- SrGa2S4 (Fddd), on the r2SCAN structure: HISS theoretical least direct gap 4.45 eV